- Fe2SiP (P2_1): DFT-r2SCAN magnetic moment 0.25 μB per atom
- W7B2 (Cmmm): DFT-r2SCAN magnetic moment 0.00 μB per atom
- Ba2PdTl (Fm-3m): DFT-r2SCAN formation energy -0.37 eV per atom
- cation-first GaInP2/GaAs interface with GaAs under −1% strain: DFT-PBEsol size of the barrier's strain 0.965 %
- Li2BaI4 (Cccm): DFT-HSE06 computed band gap 4.73 eV
- MgO: MgO with 2 B, 1 C and 2 O added, and 2 Mg removed, structure d3b9c0: DFT-r2SCAN energy from the start -12.41 eV
- spinel CdGa2O4 (Fd-3m), neutral O vacancy, O-rich: DFT-r2SCAN formation energy 4.17 eV
- fergusonite LaNbO4: DFT-r2SCAN formation energy -3.42 eV per atom
- Y2GeI2 (R3m): r²SCAN+rVV10 density 5.07 g/cm³, energy above competing phases 122 meV/atom, cohesive energy 4.45 eV/atom
- PdCd (P4/mmm), (102) face: DFT-r2SCAN surface energy 1.32 J/m²
- CaPd5 (Cmmm), H in an interstitial position: DFT-r2SCAN binding energy of one added H atom 0.44 eV, volume that one added H atom takes up 3.8 Å³, change of the cell's net moment with one H atom added 0.00 μB
- ScNbRh2As2 (P21/m): DFT-PBEsol magnetic moment 0.00 μB per atom